Simulation summary

Task: estimate the r2SCAN+D3(BJ)-ATM result for the (11-20) surface of Sr3SSe2 [P-3m1] (8.7 Å film).
Answer: ionization potential (IP) 4.35 eV

Q: What does OFR2 give for a neutral S vacancy (site 3 of 5) in CdHg3ZnS5 [Cm] (30-atom cell, from the pure elements) (remark: doubtful: it includes the strain energy of another functional's geometry)?
A: The ΔE_f is 1.42 eV.

Task: estimate the DFT-HSE06 result for the (100) surface of Hf4RhPd [Cmmm] (4.6 Å film).
Answer: theoretical E_g 0.00 eV

Q: What does DFT-r2SCAN give for the (110) surface of Y5ScCu4 [P4/mmm] (9.7 Å film)?
A: The N(E) within ~0.2 eV of E_F is 1.040 states/eV per atom.

Q: What does MACE-MPA-0 (machine-learned potential) give for ScGa₁₁Ge₆O₃₀ [P1]?
A: The Voigt–Reuss–Hill shear modulus is 57.20 GPa, the VRH Young's modulus is 151.4 GPa, the ω_max(Γ) of the simulation cell is 818.1 cm⁻¹, the E_mix (ref. Sc₂GeO₅ and Ga₂GeO₅, both C2/c) is 7.671 meV per atom, the Hill-averaged Poisson ratio is 0.324 and the polycrystalline longitudinal elastic wave velocity v_l is 6.517 km s⁻¹.

Q: What does DFT-HSE06 give for a neutral Pd monovacancy (site 1 of 2) in PtPd₃ [I4/mmm] (32-atom host supercell, Pd-rich regime) (remark: doubtful: it includes the strain energy of another functional's geometry)?
A: The ΔE_f is 1.23 eV.

Q: What does r2SCAN+SOC give for Ba₂Sr₆Ca(100) surface [C2/m] (12.5 Å thick) (remark: doubtful: it includes the strain energy of another functional's geometry)?
A: The surface energy γ is 0.42 J/m².

Task: estimate the BEEF-vdW result for Ti₃V₂N₄ [C2/m].
Answer: N(E) within ~0.2 eV of E_F 0.304 states/eV per atom